compound; symmetry; system; functional; result
MgCd2O3; Cc; at 300 K; DFT-r2SCAN; "κL ∥ a (within one 100 nm grain) 4.8 W/m-K; lattice thermal conductivity along the b axis within a single 100 nm grain 3.9 W/m-K; lattice contribution to the thermal conductivity along c within one grain of size 100 nm 5.1 W/m-K"
MoZn7; Fm-3m; -; HSE06 with spin–orbit coupling; "intrinsic Seebeck coefficient at room temperature 2 μV K⁻¹; intrinsic Seebeck coefficient at 600 K 3 μV K⁻¹; intrinsic Seebeck coefficient at 900 K 4 μV K⁻¹"
NiBr2; R-3m; -; r2SCAN+U+rVV10 and HSE06; "high-frequency dielectric constant 4.27; ionic dielectric constant 1.77; n 2.07; linear birefringence 0.262; optical reflectivity at photon energies below Eg 0.121; electronic polarizability volume 8.85 Å³ per formula unit"
P2Se3; P2_1/c, #14; -; DFT-HSE06; "high-frequency dielectric constant 7.16; n 2.68; linear birefringence 0.675; optical reflectivity at photon energies below Eg 0.208; electronic polarizability volume 20.3 Å³ per formula unit"